Relaxed structures from a DFT study of interstitial Ga at the 90° Shockley partial in Si (Fd-3m)

They can include metastable forms and reference structures, such as a clean host or a free molecule. Learned potentials proposed many of the starting structures, and made any amorphous part.

The defect in the dipole's cell (GaSi576, charge +1), relaxed in r2SCAN:
577
Lattice="18.8602 -18.9094 0.0129 21.0645 18.9094 -0.0214 0 0 15.3992" pbc="T T T"
Si 19.65 -16.147 0.02
Si 21.836 -15.346 0.02
Si 15.076 -12.987 0.015
Si 21.742 -12.989 0.015
Si 17.297 -12.197 0.017
Si 23.926 -12.161 0.013
Si 10.548 -9.864 0.016
Si 17.261 -9.833 0.013
Si 23.897 -9.82 0.01
Si 19.486 -9.051 0.013
Si 19.513 -6.691 0.013
Si 26.121 -6.701 0.003
Si 8.259 -5.884 0.009
Si 15.068 -5.895 0.006
Si 21.74 -5.903 0.011
Si 28.333 -5.935 0.025
Si 28.372 -3.59 0.036
Si 15.164 -3.529 0.005
Si 21.833 -3.544 0.016
Si 3.684 -2.759 0.02
Si 17.437 -2.756 0.006
Si 24.063 -2.754 0.015
Si 17.735 -0.406 0.014
Si 1.103 0.401 0.037
Si 19.972 0.4 -0.003
Si 20.256 2.749 0.007
Si 34.022 2.729 0.024
Si 7.342 2.79 0.001
Si 13.745 2.895 0.017
Si 29.329 3.423 0.044
Si 22.506 3.546 0.008
Si 15.954 3.605 0.007
Si 36.236 3.56 0.006
Si 29.362 5.824 0.02
Si 16.016 5.941 0.009
Si 22.615 5.904 0.005
Si 31.608 6.643 -0.001
Si 18.225 6.712 0.003
Si 24.86 6.679 0.008
Si 24.892 9.045 0.003
Si 11.642 9.06 -0.009
Si 18.248 9.059 0.004
Si 13.848 9.821 0.025
Si 20.456 9.849 -0.001
Si 27.128 9.826 0.014
Si 20.424 12.204 -0.004
Si 27.104 12.202 0.001
Si 16.019 12.939 -0.014
Si 22.633 12.994 -0.005
Si 22.54 15.352 -0.007
Si 18.107 16.134 -0.012
Si 3.363 -0.398 0.085
Si 7.634 0.427 0.07
Si 13.826 12.154 0.059
Si 30.588 -2.859 0.16
Si 13.349 0.613 0.263
Si 31.142 -0.621 0.668
Si 11.136 0.616 1.255
Si 33.342 -0.611 1.663
Si 11.718 -3.424 1.805
Si 10.579 2.867 1.76
Si 16.331 -16.142 1.942
Si 18.532 -15.341 1.944
Si 18.426 -12.985 1.939
Si 25.026 -12.959 1.923
Si 13.898 -12.251 1.939
Si 20.633 -12.196 1.937
Si 13.892 -9.859 1.93
Si 20.597 -9.84 1.934
Si 27.186 -9.821 1.908
Si 16.132 -9.06 1.94
Si 29.403 -9.098 1.926
Si 9.43 -9.041 1.942
Si 22.805 -9.042 1.935
Si 29.397 -6.778 1.933
Si 16.163 -6.685 1.942
Si 22.829 -6.692 1.934
Si 9.434 -6.637 1.929
Si 18.409 -5.907 1.939
Si 25.044 -5.911 1.928
Si 11.686 -5.823 1.869
Si 25.13 -3.56 1.933
Si 4.835 -3.537 1.949
Si 18.508 -3.543 1.944
Si 33.746 -2.9 1.931
Si 20.756 -2.751 1.937
Si 14.054 -2.7 1.908
Si 21.03 -0.399 1.921
Si 27.605 -0.432 1.897
Si 23.296 0.395 1.879
Si 37.72 0.407 1.916
Si 23.613 2.743 1.923
Si 4.082 2.76 1.934
Si 16.966 2.756 1.937
Si 32.73 3.395 1.935
Si 19.191 3.548 1.935
Si 25.907 3.497 1.923
Si 6.232 3.608 1.905
Si 12.713 3.73 1.921
Si 32.721 5.808 1.922
Si 19.296 5.904 1.929
Si 25.985 5.871 1.925
Si 12.735 6.037 1.931
Si 14.95 6.738 1.934
Si 21.52 6.698 1.929
Si 8.344 6.766 1.863
Si 28.267 9.027 1.937
Si 14.954 9.065 1.945
Si 21.555 9.058 1.927
Si 17.152 9.848 1.928
Si 23.78 9.845 1.927
Si 17.118 12.192 1.926
Si 23.757 12.21 1.924
Si 19.31 12.989 1.921
Si 25.981 13.006 1.927
Si 19.214 15.339 1.914
Si 21.4 16.143 1.914
Si 21.092 18.502 1.925
Si 31.59 -6.015 2.019
Si 27.346 -2.788 1.963
Si 7.059 -2.707 1.956
Si 14.529 -0.373 2.01
Si 4.493 0.415 2.002
Si 16.746 0.402 1.962
Si 30.384 2.646 2.031
Si 28.249 6.626 1.959
Si 31.572 -3.691 2.091
Si 6.802 -0.34 2.107
Si 29.806 0.341 2.319
Si 11.235 -0.343 3.461
Si 34.258 0.342 3.666
Si 9.471 3.683 3.695
Si 26.088 -9.071 3.84
Si 12.775 -9.029 3.847
Si 12.79 -6.63 3.825
Si 10.658 -2.649 3.754
Si 24.288 -0.405 3.829
Si 36.573 -0.416 3.782
Si 1.116 0.407 3.841
Si 26.507 0.372 3.786
Si 33.991 2.708 3.826
Si 13.685 2.783 3.828
Si 22.519 3.543 3.849
Si 36.215 3.536 3.835
Si 22.627 5.906 3.85
Si 9.451 6.007 3.764
Si 24.874 6.685 3.847
Si 18.237 9.04 3.85
Si 24.91 9.06 3.847
Si 20.414 12.195 3.847
Si 27.148 12.249 3.847
Si 22.621 12.984 3.845
Si 22.52 15.34 3.84
Si 18.11 16.147 3.836
Si 19.654 -16.145 3.868
Si 21.839 -15.341 3.869
Si 15.067 -13.007 3.858
Si 21.737 -12.991 3.862
Si 17.291 -12.211 3.861
Si 23.929 -12.194 3.857
Si 10.546 -9.866 3.863
Si 23.889 -9.852 3.856
Si 17.262 -9.846 3.859
Si 19.487 -9.059 3.858
Si 19.517 -6.7 3.858
Si 26.089 -6.744 3.851
Si 28.303 -6.043 3.854
Si 15.051 -5.868 3.864
Si 21.741 -5.905 3.857
Si 8.322 -5.806 3.864
Si 28.324 -3.736 3.865
Si 34.821 -3.614 3.878
Si 15.121 -3.491 3.871
Si 21.841 -3.55 3.854
Si 8.311 -3.391 3.854
Si 3.657 -2.768 3.864
Si 24.067 -2.759 3.852
Si 17.413 -2.741 3.869
Si 3.345 -0.407 3.867
Si 17.716 -0.392 3.925
Si 13.43 0.425 3.901
Si 19.985 0.4 3.879
Si 26.982 2.699 3.88
Si 20.268 2.751 3.857
Si 7.299 2.892 3.857
Si 15.901 3.553 3.857
Si 29.355 5.823 3.915
Si 15.993 5.904 3.858
Si 31.605 6.64 3.853
Si 18.207 6.69 3.853
Si 11.643 6.772 3.852
Si 11.637 9.091 3.858
Si 13.855 9.813 3.876
Si 20.445 9.839 3.852
Si 27.151 9.856 3.855
Si 13.841 12.136 3.906
Si 16.019 12.954 3.86
Si 30.458 -2.873 4.022
Si 29.319 3.424 3.977
Si 7.712 0.603 4.122
Si 29.902 -0.622 4.528
Si 9.912 0.607 5.124
Si 27.691 -0.616 5.529
Si 10.448 2.851 5.628
Si 11.708 -3.435 5.739
Si 33.412 -0.434 5.69
Si 37.718 0.401 5.692
Si 8.358 6.747 5.714
Si 21.12 18.51 5.736
Si 16.308 -16.151 5.782
Si 18.516 -15.353 5.79
Si 18.417 -12.994 5.788
Si 25.025 -12.945 5.796
Si 13.943 -12.202 5.782
Si 20.625 -12.206 5.788
Si 20.587 -9.851 5.786
Si 13.915 -9.827 5.77
Si 27.193 -9.83 5.76
Si 22.794 -9.06 5.78
Si 29.398 -9.068 5.794
Si 9.428 -9.048 5.79
Si 16.15 -9.045 5.781
Si 16.178 -6.679 5.778
Si 22.812 -6.714 5.782
Si 29.394 -6.747 5.8
Si 9.433 -6.647 5.786
Si 31.599 -6.006 5.838
Si 18.422 -5.904 5.781
Si 25.023 -5.945 5.775
Si 11.679 -5.832 5.763
Si 4.821 -3.554 5.779
Si 25.081 -3.61 5.78
Si 18.525 -3.546 5.78
Si 27.29 -2.897 5.768
Si 33.7 -2.794 5.776
Si 7.029 -2.711 5.77
Si 14.014 -2.694 5.819
Si 20.773 -2.75 5.78
Si 21.059 -0.401 5.793
Si 4.329 0.409 5.817
Si 16.583 0.409 5.847
Si 23.299 0.404 5.776
Si 4.084 2.772 5.781
Si 16.952 2.75 5.785
Si 23.597 2.753 5.783
Si 19.186 3.542 5.778
Si 25.872 3.527 5.784
Si 32.858 3.52 5.778
Si 6.24 3.63 5.8
Si 12.66 3.584 5.755
Si 12.703 5.929 5.762
Si 19.294 5.901 5.778
Si 25.972 5.893 5.782
Si 32.785 5.891 5.772
Si 14.916 6.692 5.783
Si 21.521 6.69 5.775
Si 28.229 6.66 5.812
Si 14.938 9.03 5.795
Si 28.258 9.047 5.789
Si 21.555 9.05 5.774
Si 17.143 9.816 5.777
Si 23.78 9.834 5.773
Si 17.122 12.158 5.77
Si 23.752 12.198 5.767
Si 19.306 12.987 5.77
Si 25.973 12.991 5.769
Si 19.215 15.344 5.764
Si 21.405 16.146 5.766
Si 31.578 -3.684 5.889
Si 6.534 -0.375 5.88
Si 14.261 -0.333 5.948
Si 30.636 2.687 5.885
Si 31.234 0.382 6.157
Si 9.817 -0.373 7.309
Si 26.772 0.331 7.544
Si 34.573 0.423 7.51
Si 10.407 -2.682 7.596
Si 24.446 -0.413 7.645
Si 9.466 3.674 7.587
Si 9.441 5.996 7.641
Si 19.649 -16.147 7.715
Si 21.836 -15.345 7.717
Si 15.078 -12.985 7.712
Si 21.742 -12.989 7.712
Si 17.3 -12.196 7.715
Si 23.926 -12.161 7.711
Si 10.549 -9.864 7.717
Si 17.263 -9.832 7.712
Si 23.898 -9.819 7.708
Si 12.785 -9.051 7.697
Si 19.488 -9.05 7.711
Si 26.106 -9.039 7.685
Si 12.813 -6.666 7.675
Si 19.515 -6.69 7.711
Si 26.123 -6.699 7.699
Si 8.259 -5.884 7.71
Si 15.068 -5.895 7.705
Si 21.743 -5.902 7.708
Si 28.337 -5.933 7.719
Si 28.38 -3.587 7.726
Si 34.805 -3.636 7.674
Si 8.185 -3.511 7.698
Si 15.164 -3.529 7.704
Si 21.841 -3.543 7.708
Si 3.684 -2.758 7.718
Si 17.437 -2.755 7.705
Si 24.073 -2.754 7.698
Si 17.733 -0.406 7.713
Si 36.757 -0.408 7.651
Si 1.104 0.401 7.718
Si 19.971 0.4 7.695
Si 20.256 2.749 7.706
Si 27.023 2.691 7.671
Si 34.026 2.735 7.701
Si 7.342 2.789 7.7
Si 13.744 2.895 7.717
Si 29.334 3.423 7.75
Si 22.506 3.545 7.706
Si 15.953 3.606 7.708
Si 36.24 3.563 7.7
Si 29.364 5.824 7.725
Si 16.015 5.941 7.709
Si 22.616 5.904 7.705
Si 31.61 6.643 7.699
Si 11.645 6.738 7.683
Si 18.225 6.713 7.704
Si 24.86 6.679 7.707
Si 24.892 9.046 7.703
Si 11.641 9.059 7.69
Si 18.248 9.059 7.705
Si 13.849 9.814 7.721
Si 20.456 9.85 7.698
Si 27.128 9.827 7.714
Si 13.829 12.144 7.744
Si 20.424 12.205 7.694
Si 27.103 12.203 7.701
Si 16.019 12.937 7.688
Si 22.633 12.994 7.694
Si 22.541 15.353 7.69
Si 18.103 16.135 7.688
Si 30.599 -2.852 7.848
Si 3.363 -0.398 7.775
Si 7.633 0.427 7.77
Si 13.347 0.614 7.963
Si 31.161 -0.605 8.345
Si 11.135 0.617 8.955
Si 33.449 -0.57 9.288
Si 11.718 -3.424 9.505
Si 10.579 2.868 9.46
Si 16.338 -16.135 9.636
Si 18.538 -15.337 9.641
Si 18.429 -12.982 9.637
Si 25.024 -12.962 9.622
Si 13.902 -12.252 9.637
Si 20.635 -12.195 9.636
Si 13.893 -9.86 9.63
Si 20.597 -9.84 9.632
Si 27.18 -9.826 9.607
Si 16.133 -9.06 9.639
Si 29.398 -9.105 9.627
Si 9.43 -9.042 9.643
Si 22.804 -9.044 9.634
Si 29.386 -6.786 9.631
Si 16.164 -6.684 9.641
Si 22.827 -6.694 9.632
Si 9.435 -6.637 9.63
Si 18.41 -5.906 9.638
Si 25.043 -5.916 9.625
Si 11.686 -5.824 9.569
Si 25.118 -3.564 9.625
Si 4.836 -3.536 9.648
Si 18.512 -3.543 9.641
Si 33.73 -2.9 9.627
Si 20.762 -2.751 9.631
Si 27.332 -2.794 9.644
Si 14.054 -2.7 9.608
Si 21.035 -0.399 9.613
Si 27.6 -0.441 9.591
Si 23.305 0.392 9.562
Si 37.752 0.42 9.591
Si 23.615 2.74 9.619
Si 4.079 2.76 9.633
Si 16.966 2.756 9.637
Si 32.739 3.383 9.628
Si 19.191 3.548 9.634
Si 25.909 3.492 9.615
Si 6.229 3.606 9.604
Si 12.712 3.73 9.622
Si 32.724 5.802 9.62
Si 19.296 5.903 9.629
Si 25.986 5.869 9.622
Si 12.735 6.037 9.631
Si 14.95 6.738 9.635
Si 21.52 6.698 9.628
Si 8.341 6.763 9.562
Si 28.267 9.028 9.637
Si 14.954 9.065 9.645
Si 21.555 9.058 9.626
Si 17.152 9.85 9.63
Si 23.78 9.846 9.626
Si 17.119 12.194 9.626
Si 23.756 12.211 9.623
Si 19.312 12.989 9.62
Si 25.98 13.007 9.626
Si 19.218 15.339 9.609
Si 21.403 16.144 9.612
Si 21.111 18.505 9.613
Si 31.588 -6.054 9.708
Si 7.059 -2.706 9.656
Si 14.528 -0.373 9.709
Si 4.487 0.414 9.698
Si 16.745 0.402 9.661
Si 30.389 2.632 9.737
Si 28.249 6.628 9.659
Si 31.538 -3.736 9.775
Si 6.798 -0.34 9.806
Si 29.805 0.318 10.027
Si 11.234 -0.342 11.162
Ga 32.156 -1.195 11.363
Si 34.414 0.403 11.369
Si 9.47 3.683 11.395
Si 26.079 -9.084 11.54
Si 12.776 -9.031 11.546
Si 12.791 -6.631 11.524
Si 10.658 -2.649 11.453
Si 24.276 -0.406 11.521
Si 36.672 -0.407 11.487
Si 1.114 0.407 11.544
Si 26.491 0.378 11.472
Si 34.01 2.743 11.528
Si 13.685 2.783 11.527
Si 22.52 3.542 11.545
Si 36.236 3.55 11.536
Si 22.627 5.905 11.548
Si 9.451 6.007 11.464
Si 24.874 6.684 11.544
Si 18.237 9.04 11.55
Si 24.91 9.06 11.545
Si 20.415 12.195 11.546
Si 27.147 12.251 11.546
Si 22.622 12.985 11.545
Si 22.522 15.342 11.539
Si 18.122 16.147 11.535
Si 19.653 -16.144 11.568
Si 21.838 -15.342 11.569
Si 15.076 -12.997 11.558
Si 21.734 -12.993 11.562
Si 17.299 -12.204 11.561
Si 23.926 -12.199 11.557
Si 10.548 -9.871 11.562
Si 23.882 -9.858 11.556
Si 17.265 -9.842 11.559
Si 19.49 -9.057 11.558
Si 26.072 -6.76 11.552
Si 19.518 -6.698 11.557
Si 28.286 -6.071 11.558
Si 15.052 -5.869 11.564
Si 21.741 -5.905 11.556
Si 8.322 -5.805 11.563
Si 28.22 -3.768 11.57
Si 34.823 -3.598 11.577
Si 15.123 -3.492 11.57
Si 21.839 -3.55 11.552
Si 8.311 -3.389 11.553
Si 3.658 -2.767 11.563
Si 24.064 -2.76 11.55
Si 17.416 -2.742 11.567
Si 3.344 -0.406 11.569
Si 17.718 -0.393 11.622
Si 13.43 0.426 11.601
Si 19.988 0.398 11.573
Si 20.269 2.749 11.555
Si 26.978 2.702 11.577
Si 7.297 2.892 11.556
Si 15.901 3.554 11.557
Si 29.355 5.821 11.614
Si 15.993 5.906 11.559
Si 31.608 6.632 11.553
Si 18.207 6.69 11.553
Si 11.643 6.773 11.552
Si 11.637 9.093 11.559
Si 13.857 9.813 11.577
Si 20.445 9.839 11.551
Si 27.15 9.858 11.554
Si 13.844 12.135 11.607
Si 16.019 12.962 11.559
Si 30.362 -2.965 11.745
Si 29.317 3.42 11.673
Si 7.708 0.603 11.822
Si 29.777 -0.646 12.289
Si 9.91 0.607 12.823
Si 27.587 -0.598 13.274
Si 10.447 2.851 13.328
Si 11.708 -3.435 13.438
Si 33.486 -0.388 13.421
Si 37.743 0.413 13.425
Si 8.357 6.746 13.415
Si 16.313 -16.144 13.49
Si 18.521 -15.35 13.494
Si 18.418 -12.992 13.49
Si 25.024 -12.945 13.496
Si 13.942 -12.206 13.483
Si 20.626 -12.206 13.489
Si 20.585 -9.851 13.487
Si 13.913 -9.83 13.47
Si 27.191 -9.831 13.461
Si 22.792 -9.062 13.481
Si 29.397 -9.069 13.494
Si 9.429 -9.049 13.488
Si 16.149 -9.047 13.481
Si 16.177 -6.68 13.478
Si 22.806 -6.717 13.484
Si 29.392 -6.746 13.505
Si 9.433 -6.647 13.485
Si 25.016 -5.95 13.479
Si 31.601 -6.013 13.542
Si 18.422 -5.905 13.481
Si 11.68 -5.832 13.463
Si 4.82 -3.553 13.479
Si 25.053 -3.615 13.492
Si 18.525 -3.547 13.48
Si 27.256 -2.898 13.492
Si 20.774 -2.751 13.481
Si 33.706 -2.781 13.48
Si 7.029 -2.71 13.47
Si 14.015 -2.695 13.518
Si 21.055 -0.401 13.491
Si 4.324 0.408 13.521
Si 16.585 0.408 13.546
Si 23.292 0.405 13.473
Si 16.953 2.75 13.484
Si 4.083 2.772 13.482
Si 23.594 2.754 13.481
Si 19.187 3.541 13.477
Si 25.867 3.529 13.483
Si 32.856 3.504 13.489
Si 6.239 3.629 13.5
Si 12.659 3.584 13.454
Si 12.703 5.929 13.462
Si 19.294 5.9 13.477
Si 25.97 5.895 13.48
Si 32.783 5.881 13.474
Si 14.916 6.694 13.484
Si 21.522 6.689 13.474
Si 28.227 6.662 13.509
Si 14.937 9.033 13.499
Si 21.555 9.05 13.473
Si 28.258 9.048 13.486
Si 17.143 9.818 13.475
Si 23.78 9.834 13.472
Si 17.122 12.161 13.47
Si 23.752 12.198 13.467
Si 19.308 12.987 13.47
Si 25.973 12.992 13.469
Si 19.22 15.343 13.466
Si 21.409 16.146 13.467
Si 21.134 18.512 13.452
Si 31.575 -3.69 13.605
Si 6.531 -0.375 13.582
Si 14.263 -0.334 13.647
Si 30.627 2.669 13.577
Si 31.221 0.352 13.873
Si 9.817 -0.373 15.008
Si 10.408 -2.682 15.296
Si 26.721 0.348 15.283
Si 34.547 0.405 15.349
Si 9.466 3.675 15.287
Si 9.442 5.997 15.341
Si 12.784 -9.052 15.397
Si 26.105 -9.041 15.386
Si 12.812 -6.666 15.374
Si 34.809 -3.633 15.389
Si 8.185 -3.511 15.397
Si 24.414 -0.41 15.356
Si 36.744 -0.41 15.361
Si 27.012 2.702 15.374
Si 11.646 6.738 15.382
